Computed values

compound  space group  theory  result
Mg4 Sn3  Immm, No. 71  r2SCAN+SOC  density of states within about 0.2 eV of the Fermi energy 0.368 states/eV per atom
KIn3I4  Cmmm  DFT-r2SCAN  calculated minimum direct band gap 1.706 eV